{"compound": "monoclinic gallium oxide", "system": "In(Ga)-Be(Ga) complex, charge 0, spin 1/2, on the Ga site with 4 O at a mean 1.84 Å and the Ga site with 6 O at a mean 2.00 Å, about C1 symmetry, nucleus: Ga with 4 O at 1.83 to 1.87 Å, 3.15 Å from the atom with the most spin", "method": "PBEsol on HSE06 geometries", "⁶⁹Ga quadrupole coupling constant [MHz]": 20.3, "Voronoi spin population of the atom [electrons]": -0.001}
{"compound": "GaN (gallium nitride)", "system": "Cd(Ga)-Cd(Ga) complex, charge +1, spin 3/2, about C1 symmetry, nucleus: Ga with 4 N at 1.94 Å, 3.86 Å from the atom with the most spin", "method": "DD-PBE0 on HSE06 geometries", "⁶⁹Ga quadrupole coupling constant [MHz]": 9.63, "Voronoi spin population of the atom [electrons]": -0.006}
{"compound": "MgO (magnesium oxide)", "system": "Ti(Mg)-Ga(Mg) complex, charge 0, spin 1/2, about C2v symmetry, nucleus: Ga with 4 O at 2.08 to 2.24 Å, part of the defect, 2.62 Å from the atom with the most spin", "method": "HSE", "remark": "this charge is never the stable one", "⁶⁹Ga quadrupole coupling constant [MHz]": -34.7, "EFG asymmetry (V_xx − V_yy)/V_zz": 0.06, "Voronoi spin population of the atom [electrons]": -0.055, "integrated s spin density inside the atomic PAW sphere [electrons]": -0.075, "integrated p spin density inside the atomic PAW sphere [electrons]": 0.002, "integrated d spin density inside the atomic PAW sphere [electrons]": 0.004}
{"compound": "baddeleyite (zirconia)", "system": "Ga(Zr) defect, charge +1, spin 1, about C1 symmetry, nucleus: Ga with 5 O at 1.89 to 2.13 Å, part of the defect, 2.13 Å from the atom with the most spin", "method": "DD-PBE0 on HSE06 geometries", "remark": "a lower, rearranged state exists", "⁶⁹Ga quadrupole coupling constant [MHz]": 24.7, "Voronoi spin population of the atom [electrons]": -0.009}